Calculated properties

formula & system & method & remark & vibrational frequency below which modes carry 50% of the phonon heat flux [THz] & cutoff phonon mean free path for 50% accumulation of κ$_{lat}$ [nm] \\
\hline
4H-SiC & Na interstitial, 4H host, 1×10²⁰ defects per cm³ in charge state +1, single-mode RTA at 300 K, scattering by free electrons and holes omitted & HSE06 (partly with r2SCAN force constants) + T-matrix and Boltzmann transport & the same calculation in r2SCAN missed its lab check on dopants that give free carriers; the defect's scattering is probably a little low; from a small supercell, whose images affect the defect strongly & 3.9 & 1100 \\